{"compound": "Mg4Cu5Zn", "space_group": "P4/mmm", "system": "neutral Mg vacancy (8-fold site), 40-atom cell, from the pure elements", "method": "DFT-PBEsol", "formation energy E_f [eV]": 1.59}
{"compound": "In2GaAlO6", "space_group": "P1, triclinic", "system": "neutral indium monovacancy (V_{In}) (4-fold site), 30-atom simulation cell, with respect to the elemental phases", "method": "DFT-PBEsol", "remark": "doubtful: two programs disagree under PBEsol", "formation energy E_f [eV]": 7.57}
{"compound": "Co4Cu7Al", "space_group": "Cm", "system": "neutral Co vacancy (next to 1 Al, 2 Co and 9 Cu), 36-atom cell, from the pure elements", "method": "DFT-PBEsol", "formation energy E_f [eV]": 0.96}
{"compound": "Mg5Zn3O8", "space_group": "Pm", "system": "neutral O vacancy (site 6 of 8), 32-atom cell, from the pure elements", "method": "DFT-PBEsol", "formation energy E_f [eV]": 5.31}
{"compound": "Cd3ZnS4", "space_group": "Pm, monoclinic", "system": "neutral cadmium monovacancy (V_{Cd}) (site 6 of 6), 32-atom simulation cell, with respect to the elemental phases", "method": "TM", "remark": "doubtful: it includes the strain energy of another functional's geometry", "formation energy E_f [eV]": 3.79}
{"compound": "La2YSb2", "space_group": "P4/mbm, tetragonal", "system": "neutral lanthanum monovacancy (V_{La}), 30-atom simulation cell, with respect to the elemental phases", "method": "DFT-PBEsol", "formation energy E_f [eV]": 2.37}
{"compound": "Ca2Cu2AsSb", "space_group": "P-6m2", "system": "neutral H interstitial, 24-atom cell, from the pure elements", "method": "optB88-vdW", "remark": "doubtful: it includes the strain energy of another functional's geometry", "formation energy E_f [eV]": 0.25}
{"compound": "Hf3Zr3CN3", "space_group": "Cm", "system": "neutral N vacancy (site 1 of 3), 30-atom cell, from the pure elements", "method": "PET-MAD-S 1.6 (machine-learned potential)", "formation energy E_f [eV]": 3.40}
{"compound": "NbW2", "space_group": "P-3m1, trigonal", "system": "neutral tungsten-on-niobium antisite defect (W_{Nb}), 36-atom supercell, Nb-rich conditions", "method": "SevenNet-l3i5 (machine-learned potential)", "formation energy E_f [eV]": 0.42}
{"compound": "MgScNi4", "space_group": "F-43m, cubic", "system": "neutral scandium monovacancy (V_{Sc}), 24-atom simulation cell, with respect to the elemental phases", "method": "DFT-PBEsol", "formation energy E_f [eV]": 3.70}
{"compound": "Ti6N5", "space_group": "C2/m, monoclinic", "system": "neutral nitrogen monovacancy (V_{N}) (site 1 of 3), 33-atom supercell, N-rich conditions", "method": "DFT (r2SCAN)", "formation energy E_f [eV]": 3.74}
{"compound": "Pd3Ag5", "space_group": "Cmmm, orthorhombic", "system": "neutral palladium monovacancy (V_{Pd}) (next to 10 Ag and 2 Pd), 32-atom supercell, Ag-rich conditions", "method": "r²SCAN+SOC", "remark": "doubtful: it includes the strain energy of another functional's geometry", "formation energy E_f [eV]": 0.83}